First-principles data

Al1 Rh1 in Pm-3m, No. 221, Cu substituting for Al at the (110) antiphase boundary, displacement vector 1/2[1-11], after lateral displacement from the ideal structure | PBEsol on r2SCAN geometries (remark: not checked against measurements) | segregation energy at the site closest to the fault plane (negative = bound) 0.557 eV | segregation energy at the lowest-energy site near the fault (negative = bound) 0.278 eV
Ga1 N1 in P63mc, No. 186, Ga-site Sc at the (0001) ESF, net charge 0 e | PBEsol on r2SCAN geometries (remark: not checked against measurements) | segregation energy at the site closest to the fault plane (negative = bound) 0.104 eV | segregation energy at the lowest-energy site near the fault (negative = bound) 0.022 eV